DFT results

Within TASK, an O vacancy with added H near the interface of amorphous HfO2 on amorphous In2O3 (5.4 Å into the amorphous HfO2 from interface 1) (remark: one site in one model; one charge is only metastable; the passivant doesn't stay bonded at the defect; includes a wider rearrangement of the stack; the same calculation in HSE06 missed its lab check) is found to have a (+3/+1) charge transition level above the a-In2O3 VBM of 2.74 eV.